Crystal, Symmetry, Functional, Result
LaAlGe2, "Cmcm, #63", r2SCAN, nearest neighbours (Al–Ge) 2.49 Å; nearest neighbours (La–Ge) 3.19 Å
Sc2InSe, "R3m, #160", r2SCAN, resistivity times mean free path along worst axis 32.1 ×10⁻¹⁶ Ω m²; spin polarisation of current -12 %
Au2InTe, "P4/mmm, #123", r2SCAN, permittivity at 633 nm (ε1) -12; permittivity at 633 nm (ε2) 21
Sr2ZnSn3, "Cm, #8", r2SCAN, volume 30.5 Å³ per atom
Ag2PtBr5, "Cmcm, #63", r²SCAN+rVV10, absorption of a small sphere in water (400 to 700 nm) 12 μm²/μm³; absorption of a small sphere in water (700 to 1350 nm) 13 μm²/μm³
TlZnCrF6, P312, r²SCAN+U shifted to the HSE06 gap, onset of direct absorption at 1 per μm 5.41 eV; calculated onset above band gap 0.29 eV; onset of direct absorption at 10 per μm 6.67 eV; direct absorption at 589 nm 0.00 per μm; efficiency of an ideal solar cell 0.5 μm thick by direct absorption 0.0 %
LaRh3Bi2, P21/m, r2SCAN, mean Bader charge (La) 1.48 e; mean Bader charge (Rh) -0.61 e; mean Bader charge (Bi) 0.18 e
Zr2Ni3Zn, P63/mmc, r2SCAN, quadrupole coupling size (Ni) 4.89 MHz; highest NQR line (Ni) 2.78 MHz; field gradient Vzz (Zn) -2.48 ×10²¹ V/m²; field gradient's asymmetry (Zn) 0.00; quadrupole coupling size (Zn) 7.31 MHz; highest NQR line (Zn) 2.19 MHz
CaPdIn, P-62m, r2SCAN, unscreened plasma energy of free electrons 4.54 eV; least unscreened plasma energy over polarisations 4.48 eV; lowest plasmon 10.75 eV; plasmonic quality −ε1/ε2 at 633 nm 1.1; sunlight absorbed by an opaque piece 33 %; daylight through a 10 nm film 43 %
NaLi2PuBr8, "P-1, #2", r²SCAN+rVV10, volume 29.6 Å³ per atom
SrPdAgIn, R3m, r2SCAN, elastic constant (C11) 110 GPa; elastic constant (C12) 58.5 GPa; elastic constant (C13) 22.6 GPa; elastic constant (C33) 56.3 GPa; elastic constant (C44) 15.5 GPa; elastic constant (C14) -0.2 GPa
Ba6Ni5O15, R32, r²SCAN+U, "electrons per atom (filled shells, Ba 5p) 5.9; band centre from the valence band top (filled shells, Ba 5p) -10.96 eV; electrons per atom (filled shells, Ni 3d) 8.0; band centre from the valence band top (filled shells, Ni 3d) -3.74 eV; electrons per atom (filled shells, O 2p) 5.1; band centre from the valence band top (filled shells, O 2p) -2.47 eV"